{"compound": "AlNbO4", "space_group": "P-4m2", "system": "at 20 GPa", "method": "DFT-PBEsol", "remark": "doubtful", "orientationally averaged effective hole mass (harmonic average) [mₑ]": 1.152}
{"compound": "ordered GeS₀.₅Se₀.₅", "space_group": "P2₁/m", "method": "GLLB-SC", "orientationally averaged effective hole mass (harmonic average) [mₑ]": 0.528}
{"compound": "ordered MoS₀.₂₅Se₁.₇₅", "space_group": "P3m1", "method": "PBE+D3(BJ)", "orientationally averaged effective hole mass (harmonic average) [mₑ]": 1.070}
{"compound": "ScGaP2O8", "space_group": "P-4", "system": "+1% biaxial strain in the (001) plane", "method": "DFT (r2SCAN)", "remark": "doubtful", "orientationally averaged effective hole mass (harmonic average) [mₑ]": 5.629}
{"compound": "LuTaO₄ (lutetium orthotantalate)", "space_group": "P-4m2", "method": "DFT-PBEsol", "orientationally averaged effective hole mass (harmonic average) [mₑ]": 1.485}
{"compound": "Se₅S", "space_group": "P1", "system": "under uniaxial strain of -1% in the [001] direction", "method": "DFT (LDA)", "orientationally averaged effective hole mass (harmonic average) [mₑ]": 0.183, "E_strain [meV per atom]": 0.523, "tension-positive uniaxial stress [GPa]": -0.729}
{"compound": "Ca3SnI8", "space_group": "P3m1", "system": "+1% biaxial strain in the (0001) plane", "method": "rev-vdW-DF2", "remark": "doubtful", "orientationally averaged effective hole mass (harmonic average) [mₑ]": 2.352}
{"compound": "Ga₄ScAlN₆", "space_group": "Cm", "system": "under uniaxial strain of -3.6% in the [001] direction", "method": "r²SCAN+D3(BJ)-ATM", "orientationally averaged effective hole mass (harmonic average) [mₑ]": 0.834, "E_strain [meV per atom]": 10.89, "tension-positive uniaxial stress [GPa]": -8.058}
{"compound": "BiSbSeTe₂", "system": "isolated sheet", "method": "DFT (r2SCAN)", "orientationally averaged effective hole mass (harmonic average) [mₑ]": 0.326}
{"compound": "Li₅PS₄Cl₂", "space_group": "Amm2", "system": "+1.5% strain along the [010] axis, no transverse cell relaxation", "method": "DFT-PBE", "remark": "doubtful", "orientationally averaged effective hole mass (harmonic average) [mₑ]": 1.627}
{"compound": "LiTaTeO₆", "space_group": "Imma", "method": "r²SCAN+D3(BJ)-ATM", "orientationally averaged effective hole mass (harmonic average) [mₑ]": 1.324}
{"compound": "Ca3AsSb", "space_group": "Pmm2", "method": "RPBE", "remark": "doubtful", "orientationally averaged effective hole mass (harmonic average) [mₑ]": 0.723}
{"compound": "Ge3Si7", "space_group": "Cm", "system": "+1% biaxial strain in the (100) plane", "method": "DFT (LDA)", "orientationally averaged effective hole mass (harmonic average) [mₑ]": 0.164}
{"compound": "HfZr3O8", "space_group": "Cmmm", "method": "DFT-PBEsol", "remark": "doubtful", "orientationally averaged effective hole mass (harmonic average) [mₑ]": 0.765}
{"compound": "stishovite (SiO2)", "space_group": "P42/mnm", "system": "+4.5% shear strain between [001] and [110]", "method": "DFT-PBE", "remark": "doubtful: the differences between the cells may be largely numerical noise or rounding", "orientationally averaged effective hole mass (harmonic average) [mₑ]": 1.281}
{"compound": "PbCd₄S₄Se", "space_group": "I-4m2", "system": "-1.5% biaxial strain parallel to (100)", "method": "DFT (LDA)", "remark": "doubtful", "orientationally averaged effective hole mass (harmonic average) [mₑ]": 1.372}